Ta12O29(AsO4) [#5] | HSE06 | theoretical band gap 0.00 eV
V6Rh5Ir [C2/m] | r²SCAN (remark: metallic, and in good metals electrons carry most of the heat) | bulk over shear modulus 2.18 | longitudinal sound speed 6.11 km/s | transverse sound speed 3.26 km/s | mean sound speed 3.64 km/s | Debye temperature 455 K | minimum lattice thermal conductivity 1.2 W/(m K)
Y4B3C4 [P-1] | r²SCAN | interband ε2 (0.5 eV) 10 | interband ε2 (0.75 eV) 7.2 | interband ε2 (1 eV) 7.2 | interband ε2 (1.25 eV) 7.7 | interband ε2 (1.5 eV) 8.0 | interband ε2 (2 eV) 9.0
Ba3Nb2O2(PO4)4 [P-1] | r²SCAN | electron density of states mass 14 m_e | effective density of conduction states at 300 K 1.4e+21 per cm³ | distance to the next conduction band 0.00 eV | hole mass 3.9 m_e | hole density of states mass 3.8 m_e | effective density of valence states at 300 K 1.9e+20 per cm³
EuMgPd [#62] | r²SCAN | bulk modulus 53 GPa
C30H38N6O2 [#2] | r²SCAN+rVV10 | hole mass (at 17° from the normal to the bc plane) 0.97 m_e | hole mass (at 22° from the normal to the ac plane) 11 m_e | hole mass (at 17° from c) 24 m_e
Pd5BiAs [#123] | r²SCAN | mean Bader basin volume (Pd) 17.1 Å³ | mean Bader basin volume (Bi) 19.6 Å³ | mean Bader basin volume (As) 14.3 Å³
GdICl2 [#12] | r²SCAN+rVV10 | mean Bader basin volume (Gd) 16.9 Å³ | mean Bader basin volume (I) 52.7 Å³ | mean Bader basin volume (Cl) 34.2 Å³
Ti2V2Co [I4/mmm] | r²SCAN | unscreened plasma energy of free electrons 4.05 eV | least unscreened plasma energy over polarisations 2.08 eV | lowest plasmon 16.48 eV | plasmonic quality −ε1/ε2 at 633 nm 0.03 | sunlight absorbed by an opaque piece 40 % | daylight through a 10 nm film 19 %
Na3Fe(NH3)(CN)5·7H2O [#2] | r²SCAN+rVV10 | formation energy -0.72 eV/atom
NH4Cl·NH3 [#29] | r²SCAN+SOC | valence spin splitting 15 meV | conduction spin splitting 0.00 meV
Pt2MnGa [I4/mmm] | r²SCAN | electrons per atom (filled shells, Ga 4p) 2.5 | band centre from the Fermi level (filled shells, Ga 4p) -4.64 eV
BaMgZn [#189] | r²SCAN | log moment slope with log volume 0.58 | hydrostatic bulk modulus 24.2 GPa
TiFeRuGa [#119] | r²SCAN | formation energy -0.43 eV/atom
K2TlCeSe4 [P2/m] | r²SCAN+rVV10 | magnetisation 0.035 T | spin polarisation at Fermi level 79 %
SrHgAl2Br8 [#148] | r²SCAN+rVV10 shifted to the HSE06 gap | refractive index at long wavelengths 1.84 | electronic permittivity 3.39 | refractive index at 589 nm 1.89 | birefringence at long wavelengths 0.017 | birefringence at 589 nm 0.021 | Abbe number 27
NaPb2BiCl8 [#10] | r²SCAN+rVV10 shifted to the HSE06 gap | refractive index at long wavelengths 1.99 | electronic permittivity 3.94 | refractive index at 589 nm 2.06 | birefringence at long wavelengths 0.033 | birefringence at 589 nm 0.031 | Abbe number 18
NiRh2 [#71] | r²SCAN | mean Bader basin volume (Ni) 10.5 Å³ | mean Bader basin volume (Rh) 14.0 Å³
La2MgPd3P4 [P-4m2] | r²SCAN | field gradient Vzz (La) -1.31 ×10²¹ V/m² | field gradient's asymmetry (La) 0.14 | quadrupole coupling size (La) 6.55 MHz | highest NQR line (La) 1.40 MHz | field gradient Vzz (Mg) 0.06 ×10²¹ V/m² | field gradient's asymmetry (Mg) 0.00
KGe2N3 [#36] | r²SCAN | mean Bader basin volume (K) 16.3 Å³ | mean Bader basin volume (Ge) 8.8 Å³ | mean Bader basin volume (N) 14.8 Å³
PdGeSbO6 [#15] | r²SCAN | magnetic moment 0.11 μB/atom
Sc2Ti3Si4 [#14] | r²SCAN | volume 16.4 Å³/atom
Rh2PdAl8 [#2] | r²SCAN | plasma frequency 4.85 eV | rms Fermi velocity 6.59 ×10⁵ m/s | resistivity times mean free path 14.5 ×10⁻¹⁶ Ω m² | lowest plasma frequency 3.76 eV | highest plasma frequency 5.38 eV | resistivity times mean free path along best axis 11.5 ×10⁻¹⁶ Ω m²
AgHf4S8 [#166] | r²SCAN | interband ε2 (3 eV) 8.3 | interband ε2 (5 eV) 5.0
TiPd9Te2 [#123] | r²SCAN | theoretical band gap with spin-orbit coupling 0.00 eV
V12PdGa3 [#47] | r²SCAN | formation energy -0.23 eV/atom
UVF6 [#225] | r²SCAN+U | sizes of spin moments (with spin-orbit coupling, U) 1.62 μB | sizes of spin moments (with spin-orbit coupling, V) 2.24 μB | net spin moment (with spin-orbit coupling) 4.90 μB per formula unit
Rb3AmF8 [#139] | r²SCAN | magnetic moment 0.33 μB/atom
FeNi2Al4 [R-3m] | r²SCAN | interband ε2 (0.5 eV) 49 | interband ε2 (0.75 eV) 46 | interband ε2 (1 eV) 34 | interband ε2 (1.25 eV) 28 | interband ε2 (1.5 eV) 28 | interband ε2 (2 eV) 19
Ag5Ga3 [P-4m2] | r²SCAN | mean Bader charge (Ag) -0.11 e | mean Bader charge (Ga) 0.19 e
NaCuThSe3 [#63] | r²SCAN+rVV10 shifted to the HSE06 gap | refractive index at 589 nm (along a) 2.84 | refractive index at 589 nm (along b) 2.63 | refractive index at 589 nm (along c) 2.85
Pd3Pt2In4 [#12] | r²SCAN | mean Bader charge (Pd) -0.40 e | mean Bader charge (Pt) -0.91 e | mean Bader charge (In) 0.75 e